DFT results

crystal, space group, system, functional, result, experimental value
C, Fd-3m, under biaxial strain of -1.5% in the (110) plane, LDA, direction-averaged optical dielectric constant 5.758; long-wavelength refractive index n_∞ averaged over polarisation directions 2.400, "unstrained C (diamond, Fd-3m): electronic permittivity 5.7, refractive index 2.419 (298 K)"
AlBN2, Pmn21, -, PET-OMAD-S (machine-learned potential), Voigt–Reuss–Hill shear modulus 175.5 GPa; Young's modulus (Voigt–Reuss–Hill average) 428.4 GPa; Poisson's ratio (Voigt–Reuss–Hill average) 0.221; calculated Vickers hardness (empirical relation) 26.50 GPa; longitudinal sound velocity v_l (polycrystalline) 11.98 km/s; transverse acoustic velocity v_T in polycrystalline form 7.171 km/s, -
Cd3Ga3SSb3Se2, Cm, -, HSE, maximum zone-centre vibrational frequency of the computational cell 296.8 cm⁻¹; mixing enthalpy with respect to R3m CdGaSbSe and R3m CdGaSbS -0.058 meV atom⁻¹, -
Si4TaZr3, Pm, -, r²SCAN, enthalpy of formation -0.84 eV/atom, -
AgAsCu2Te4, I-42m, -, GGA-PBEsol, DOS within ~0.2 eV of E_F 0.309 states/eV per atom, -
InN2V4Zn, P-6m2, -, GGA-PBEsol, DOS within ~0.2 eV of E_F 0.738 states/eV per atom; Voigt–Reuss–Hill shear modulus 106.5 GPa; Young's modulus (Voigt–Reuss–Hill average) 266.0 GPa; C11 320.9 GPa; C12 85.99 GPa; C13 120.3 GPa, -
Si2CGe, Pmm2, -2.25% uniaxial strain along [010], GGA-PBEsol, DOS within ~0.2 eV of E_F 0.123 states/eV per atom; directionally averaged bare plasma frequency 1.994 eV; direction-averaged ρλ 58.63 10⁻¹⁶ Ω m², -
Y2NiP, Amm2, -, GGA-PBEsol, minimum optical phonon frequency ω_min at the Γ point (imaginary modes negative) 127.2 cm⁻¹; electron-phonon coupling constant λ 0.464; electronic mean free path at T = 300 K 2.828 nm, -